1. hexagonal Mg(0001)/α-CaF2(111) interface: r2SCAN+rVV10 with HSE06 band edges (remark: this method failed a lab check: a barrier's change between two metals on one substrate) barrier height ΦBn 2.49 eV, barrier height ΦBp 7.00 eV
2. P63/mmc Re(0001) on P-3m1 Nd2O2Se(0001): r2SCAN+rVV10 with HSE06 band edges (remark: this method failed a lab check: a barrier's change between two metals on one substrate; 4f levels left out) barrier height ΦBn 1.28 eV, barrier height ΦBp 1.70 eV
3. face-centered cubic Pt(111)/hexagonal AgCoO2(0001) interface: r2SCAN+rVV10 with HSE06 band edges (remark: this method failed a lab check: a barrier's change between two metals on one substrate) barrier height ΦBn 1.48 eV, barrier height ΦBp 1.31 eV
4. B2 PrHg(110)/cubic Cu3NbSe4(110) interface: r2SCAN+rVV10 with HSE06 band edges (remark: this method failed a lab check: a barrier's change between two metals on one substrate; 4f levels left out) barrier height ΦBn 0.536 eV, barrier height ΦBp 1.61 eV
5. face-centered cubic Pt(111)/orthorhombic LaGaO3(110) interface: r2SCAN+rVV10 with HSE06 band edges (remark: this method failed a lab check: a barrier's change between two metals on one substrate) barrier height ΦBn 2.78 eV, barrier height ΦBp 2.72 eV
6. tetragonal Ti5Se4(100)/hexagonal AlN(11-20) interface: r2SCAN+rVV10 with HSE06 band edges (remark: this method failed a lab check: a barrier's change between two metals on one substrate) barrier height ΦBn 2.65 eV, barrier height ΦBp 3.00 eV
7. tetragonal WSi2(001)/rhombohedral MoS2(0001) interface, coincidence cell 2: r2SCAN+rVV10 with HSE06 band edges (remark: this method failed a lab check: a barrier's change between two metals on one substrate) barrier height ΦBn 0.592 eV, barrier height ΦBp 0.818 eV
8. Be on top of BAs(001): r2SCAN with HSE06 band edges (remark: this method failed a lab check: a barrier's change between two contacts on one III–V crystal; this method failed a lab check: a barrier's change between two nitrides or other such compounds on Si or Ge) barrier height ΦBn 1.09 eV, barrier height ΦBp 0.672 eV
9. F-43m NiMnSb(110) on R-3m CdCN2(01-12): r2SCAN+rVV10 with HSE06 band edges (remark: this method failed a lab check: a barrier's change between two metals on one substrate) barrier height ΦBn 1.65 eV, barrier height ΦBp 1.94 eV
10. Pb on BeTe(110): r2SCAN with HSE06 band edges (remark: this method failed a lab check: a barrier's change between two contacts on one III–V crystal; this method failed a lab check: a barrier's change between two nitrides or other such compounds on Si or Ge) barrier height ΦBn 1.74 eV, barrier height ΦBp 0.667 eV
11. delafossite PtCoO2(01-12)/spinel ZnRh2O4(110) interface: r2SCAN+rVV10 with HSE06 band edges (remark: this method failed a lab check: a barrier's change between two metals on one substrate) barrier height ΦBn 1.68 eV, barrier height ΦBp 1.26 eV
12. hexagonal Ru(0001)/cubic InP(111)B interface: r2SCAN+rVV10 with HSE06 band edges (remark: this method failed a lab check: a barrier's change between two metals on one substrate) barrier height ΦBn 0.166 eV, barrier height ΦBp 1.22 eV; vs experiment: Ru on InP: Schottky barrier for holes 0.85 eV (in hydrogen)